First-principles data

In experiments on unstrained BaO (Fm-3m), the band gap is 4.2 eV (single crystal). According to B3PW91, NiAs-type barium oxide ((10$\bar{1}$0) biaxial strain, ε = -1%) has a calculated E$_{gap}$ of 4.18 eV. According to r²SCAN-L, LiMgSeI in #160 has a calculated E$_{gap}$ of 3.48 eV. At the SevenNet-l3i5 (machine-learned potential) level, zinc metagermanate in #38 shows a volume per atom of 14.9 Å^3/atom. According to DFT (PBEsol), tetragonal CdAg$_{2}$I$_{4}$ in #121 has a calculated minimum vertical band gap of 1.644 eV.